{"formula": "Cr2PdBaO8", "sg": "P-3, no. 147", "xc": "r2SCAN", "shear modulus [GPa]": 25.5, "Young's modulus [GPa]": 59.1, "Poisson ratio": 0.16, "density [g/cm³]": 4.42, "hydrostatic bulk modulus [GPa]": 26.5, "universal anisotropy index": 1.2}
{"formula": "ZnMg5", "sg": "P4/mmm, no. 123", "xc": "r2SCAN", "shear modulus [GPa]": 15.0, "Young's modulus [GPa]": 40.3, "Poisson ratio": 0.34, "density [g/cm³]": 2.48, "hydrostatic bulk modulus [GPa]": 43.1, "universal anisotropy index": 7.2}
{"formula": "Nb3BaS6", "sg": "P63/mcm, no. 193", "xc": "r2SCAN", "shear modulus [GPa]": 35.2, "Young's modulus [GPa]": 89.3, "Poisson ratio": 0.27, "density [g/cm³]": 4.29, "hydrostatic bulk modulus [GPa]": 63.1, "universal anisotropy index": 1.4}
{"formula": "Zn2Ir2CoFeTa2", "sg": "P-4m2, no. 115", "xc": "r2SCAN", "shear modulus [GPa]": 74.9, "Young's modulus [GPa]": 200, "Poisson ratio": 0.34, "density [g/cm³]": 14.6, "hydrostatic bulk modulus [GPa]": 207, "universal anisotropy index": 2.7}